Rh(Me-amd)(CO)2 adsorbed on Rh(111) precovered with 1.9 Me-amd per nm², 1.57 nm² cell, Me-amd: N,N'-dimethylacetamidinate | r²SCAN+rVV10//rev-vdW-DF2 (remark: the same calculation in rev-vdW-DF2 missed its lab check on clean surfaces; the slab's lower magnetic state isn't used) | ΔE_ads (negative for stable adsorption): -4.01 eV
GaMe3 adsorbed on AlN(0001), with three F for every four top Al atoms, non-dissociative adsorption, θ = 1.00 nm⁻² | RPBE-D3//r²SCAN+rVV10 (remark: not checked against measurements; the slab has an unscreened polarization field; at best metastable, as a reacted form is lower in r2SCAN+rVV10; a bond of the surface opens) | binding energy to the surface (negative if bound): -1.90 eV
NO adsorbed on Mo(110) with a precoverage of 2.7 CH₂CHCH₂ nm⁻², supercell area of 1.12 nm² | RPBE//rev-vdW-DF2 (remark: the same calculation in rev-vdW-DF2 missed its lab check on clean surfaces) | ΔE_ads (negative for stable adsorption): -2.90 eV | ΔΔE_ads vs. clean surface (positive = weaker binding): 0.07 eV
O₃ on Ge(110) terminated by one H atom per surface Ge atom, non-dissociative adsorption, θ = 0.74 nm⁻² | HSE06-D3//r²SCAN+rVV10 (remark: not checked against measurements; the gap nearly closes, so it's sensitive to the cell and method; at best metastable, as a reacted form is lower in r2SCAN+rVV10) | binding energy to the surface (negative if bound): -0.11 eV